The (001) surface of CaZnAs [C2/m] (12.7 Å film) was studied in GGA-PBEsol, where its electron affinity equals 2.69 eV.
The (100) surface of Zn2Hg2CdSe5 [I-4m2] (slab thickness = 6.3 Å) was studied in DFT-LDA, where its electron affinity equals 4.47 eV.
Within GGA-PBEsol, the (11-20) surface of GaAl2As3 [P3m1] (6.0 Å film) is found to have an electron affinity of 5.06 eV.
A sheet of HfZr2TiS8 was studied in r²SCAN, where its electron affinity equals 5.61 eV.
The (100) surface of bismuth oxyselenide [C2/c] (slab thickness = 4.1 Å) was studied in r²SCAN, where its electron affinity equals 2.62 eV.
Within rVV10, a sheet of ReTe2 [P-1] (2 layers) is found to have an electron affinity of 3.98 eV.
The (100) surface of Cu2SiSe3 [Cmc21] (11.5 Å film) was studied in r²SCAN, where its electron affinity equals 3.65 eV.
Within r2SCAN+D3(BJ), the (10-11) surface of BaAl2Ti2O8 [P-3] (12.3 Å film) is found to have an electron affinity of 1.93 eV.
The (010) surface of Ba2SbSnP [P2_1/m] (slab thickness = 9.2 Å) was studied in DFT-LDA, where its electron affinity equals 2.89 eV.
The (11-20) surface of HgZn4Se2Te3 [R3m] (8.5 Å film) was studied in HISS, where its electron affinity equals 3.54 eV.
The (010) surface of GaBiSe3 [P2_1/m] (slab thickness = 7.8 Å) was studied in GGA-PBEsol (remark: doubtful: the cells may differ in a second way, such as a distortion that only some of them made, so their differences needn't come from the stated change), where its electron affinity equals 3.98 eV.
Within HSE06+D3, a freestanding sheet of ZrTeS4 [P2/m] (3L) is found to have an electron affinity of 4.60 eV.